Computed values

| compound | space group | system | theory | remark | result |
|---|---|---|---|---|---|
| ScHf2Sb | I-4 | (110) surface | r2SCAN | on (110), with the saddle 1.02 eV below the gas | barrier to splitting gaseous H2O in r2SCAN 0.00 eV |
| Ta2CoSi2 (31-1) | C2/m | - | r2SCAN | on (31−1), with the saddle 0.57 eV below the gas | barrier to splitting gaseous H2O in r2SCAN 0.00 eV |
| Ti3GaN | Pm-3m | (100) surface | r2SCAN | on the TiGa side of (100), with the saddle 0.33 eV below the gas | barrier to splitting gaseous H2O in r2SCAN 0.00 eV |
| V3PdCu (001) | P4/nmm | - | r2SCAN | on the Cu side of (001), next to Cu | barrier to splitting gaseous H2O in r2SCAN 0.33 eV; barrier to splitting adsorbed H2O in r2SCAN 0.89 eV; transition-state energy for splitting H2O in r2SCAN 0.326 eV; energy of H2O's fragments side by side in r2SCAN -0.65 eV |
| L12 Pd3Sn | Pm-3m | (211) surface | r2SCAN | on (211), nearest to Pd | barrier to splitting gaseous H2O in r2SCAN 0.59 eV; barrier to splitting adsorbed H2O in r2SCAN 1.06 eV; transition-state energy for splitting H2O in r2SCAN 0.59 eV; energy of H2O's fragments side by side in r2SCAN -0.52 eV |
| WCoB (112) | Pnma | - | r2SCAN | on (112), with the saddle 0.42 eV below the gas | barrier to splitting gaseous H2O in r2SCAN 0.00 eV |
| V (100) | Pm-3n | - | r2SCAN | on (100), with the saddle 0.79 eV below the gas | barrier to splitting gaseous H2O in r2SCAN 0.00 eV |
| Hf2TiN2 (010) | C2/m | - | r2SCAN | on (010), with the saddle 0.65 eV below the gas | barrier to splitting gaseous H2O in r2SCAN 0.00 eV |
| Pd5Pb2 | P4/mmm | (112) surface | r2SCAN | on (112), nearest to Pd | barrier to splitting gaseous H2O in r2SCAN 0.72 eV; barrier to splitting adsorbed H2O in r2SCAN 1.10 eV; transition-state energy for splitting H2O in r2SCAN 0.72 eV; energy of H2O's fragments side by side in r2SCAN 0.19 eV |
| YZr (100) | Pbcm | - | r2SCAN | on (100), with the saddle 0.69 eV below the gas | barrier to splitting gaseous H2O in r2SCAN 0.00 eV |
| Ti4VC5 (001) | I4/mmm | - | r2SCAN | on the first side of (001), O next to Ti, H to C and Ti | barrier to splitting gaseous H2O in r2SCAN 0.04 eV; barrier to splitting adsorbed H2O in r2SCAN 0.59 eV; transition-state energy for splitting H2O in r2SCAN 0.04 eV |
| Ni15Zn4Al (115) | P4/mmm | - | r2SCAN | on (115), O next to Al, H to Al and Ni | barrier to splitting gaseous H2O in r2SCAN 0.17 eV; barrier to splitting adsorbed H2O in r2SCAN 0.56 eV; transition-state energy for splitting H2O in r2SCAN 0.17 eV |
| Zr3SnN | Pm-3m | (100) surface | r2SCAN | on the Zr2N side of (100), with the saddle 0.49 eV below the gas | barrier to splitting gaseous H2O in r2SCAN 0.00 eV |
| LiZrGe (001) | P4/nmm | - | r2SCAN | on (001), with the saddle 0.66 eV below the gas | barrier to splitting gaseous H2O in r2SCAN 0.00 eV |
| Zr3SiN (130) | Cmcm | - | r2SCAN | on (130), with the saddle 0.62 eV below the gas | barrier to splitting gaseous H2O in r2SCAN 0.00 eV |
| Zr4Ir2N (111) | Fd-3m | - | r2SCAN | on the Zr3N side of (111), with the saddle 0.93 eV below the gas | barrier to splitting gaseous H2O in r2SCAN 0.00 eV |
| ε-Hf3N2 (0001) | - | - | r2SCAN | on (0001), with the saddle 0.73 eV below the gas | barrier to splitting gaseous H2O in r2SCAN 0.00 eV |
| LiMn2N3 (001) | Cmc2_1 | - | r2SCAN | on the LiMn2 side of (001), with the saddle 0.02 eV below the gas | barrier to splitting gaseous H2O in r2SCAN 0.00 eV |
| TiPd3In (110) | P4/mmm | - | r2SCAN | on (110), with the saddle 1.03 eV below the gas | barrier to splitting gaseous H2O in r2SCAN 0.00 eV |
| Ti2W (01-11) | P-3m1 | - | r2SCAN | on (01−11), with the saddle 0.76 eV below the gas | barrier to splitting gaseous H2O in r2SCAN 0.00 eV |
| MoSi2-type Hf2Cu (110) | I4/mmm | - | r2SCAN | on (110), with the saddle 1.01 eV below the gas | barrier to splitting gaseous H2O in r2SCAN 0.00 eV |
| Nb3Be3Ga2 (010) | Cmcm | - | r2SCAN | on (010), with the saddle 0.74 eV below the gas | barrier to splitting gaseous H2O in r2SCAN 0.00 eV |
| YFe2Ge2 (001) | I4/mmm | - | r2SCAN | on the Y side of (001), with the saddle 0.47 eV below the gas | barrier to splitting gaseous H2O in r2SCAN 0.00 eV |
| Hf2CoIn | C2/m | (001) surface | r2SCAN | on the Hf side of (001), with the saddle 0.78 eV below the gas | barrier to splitting gaseous H2O in r2SCAN 0.00 eV |